trigonal Rb2LiCrBr6 (10-10) [P-3m1], 6.3 Å film by DFT-r2SCAN → net magnetic moment μ 0.30 Bohr magnetons per atom
monoclinic Fe2Pd8Sb [C2/m] by DFT-r2SCAN → net magnetic moment μ 0.75 Bohr magnetons per atom
orthorhombic Mn6Co5Pt (001) [Immm], 6.1 Å film by DFT-r2SCAN → net magnetic moment μ 2.68 Bohr magnetons per atom
Co4PtAl5 [P4/mmm], (110) surface, 4.0 Å film by optB86b-vdW+SOC (remark: doubtful) → net magnetic moment μ 0.25 Bohr magnetons per atom
tetragonal WFe2Ni (100) [I-4m2], 3.6 Å film by r²SCAN+rVV10 → net magnetic moment μ 1.36 Bohr magnetons per atom
tetragonal Pt2Ni [I4/mmm] by N12 → net magnetic moment μ 0.47 Bohr magnetons per atom
monoclinic Cs4RhO4 (010) [C2/m], 13.2 Å film by DFT-r2SCAN → net magnetic moment μ 0.33 Bohr magnetons per atom
cubic TiCo2Si (110) [Fm-3m], 8.0 Å film by vdW-DF2 → net magnetic moment μ 0.17 Bohr magnetons per atom
orthorhombic ordered MnGaAl0.5In0.5 [Amm2] by DFT-HSE06 → net magnetic moment μ 1.18 Bohr magnetons per atom
rhombohedral MgLa2VO6 [R-3] by DFT-HSE06 → net magnetic moment μ 0.10 Bohr magnetons per atom
rhombohedral LaFe2Si [R3m] by DFT-HSE06 → net magnetic moment μ 1.02 Bohr magnetons per atom
trigonal SrRuFeO6 (11-20) [P312], 5.0 Å film by DFT-PBEsol → net magnetic moment μ 0.44 Bohr magnetons per atom
tetragonal RbGdTe4 (100) [P4/nbm], 10.1 Å film by DFT-HSE06 → net magnetic moment μ 1.17 Bohr magnetons per atom
orthorhombic Eu2BiSb2 [Immm] by DFT-PBEsol → net magnetic moment μ 2.72 Bohr magnetons per atom
monoclinic Cr2Ag2SbS6 [C2/m] by TM → net magnetic moment μ 0.45 Bohr magnetons per atom
Ni2AgIn2, (11-20) film, about 9 Å thick, with Co for the outermost Ag by DFT-r2SCAN → net magnetic moment μ 0.19 Bohr magnetons per atom
tetragonal YMn2GeSi [I4mm] by DFT-PBEsol → net magnetic moment μ 0.71 Bohr magnetons per atom
trigonal CsFeGaF6 (11-20) [P312], 5.4 Å film by DFT-PBEsol → net magnetic moment μ 0.44 Bohr magnetons per atom
tetragonal Zr3Fe [P4/mmm] by DFT-r2SCAN → net magnetic moment μ 0.25 Bohr magnetons per atom
monoclinic PtV2Te6 [C2/m], sheet, 2 layers by rVV10 → net magnetic moment μ 0.30 Bohr magnetons per atom
Fe3Co4 [I4/mmm], (101) surface, 8.3 Å film by DFT-PBEsol → net magnetic moment μ 2.19 Bohr magnetons per atom
CoPt3 [R-3m], (11-20) surface, 4.1 Å film by optB88-vdW → net magnetic moment μ 0.91 Bohr magnetons per atom
ScCo2 [P63/mmc], (10-10) surface, 8.2 Å film by DFT-HSE06 → net magnetic moment μ 0.91 Bohr magnetons per atom
tetragonal Tl2MnBr2Cl4 [I4/mmm] by DFT-r2SCAN → net magnetic moment μ 0.33 Bohr magnetons per atom